We ran DFT-HSE06 on Li24Nb7AsO32 (No. 160) and found that its E_form is -2.4 eV atom⁻¹.
We ran DFT-r2SCAN on Cu16Ga15WSe24S8 (No. 1) and found that its E_form is -0.6 eV atom⁻¹.
When Sr2TaN3 (No. 15) is calculated with DFT-r2SCAN, the E_form is -1.4 eV atom⁻¹.
We ran DFT-r2SCAN on γ-Nb4N3 (No. 139) and found that its E_form is -1.1 eV atom⁻¹.
We ran DFT-r2SCAN on Sr3PtZn2 (No. 62) and found that its E_form is -0.5 eV atom⁻¹.
When TbCoGa5 (P4/mmm) (no spin) is calculated with DFT-r2SCAN, the E_form is -0.5 eV atom⁻¹.
We ran DFT-r2SCAN on Ni3InGa2 (No. 191) and found that its E_form is -0.3 eV atom⁻¹.
We ran r2SCAN+rVV10 on KCuTiTe3 (No. 63) and found that its E_form is -0.8 eV atom⁻¹.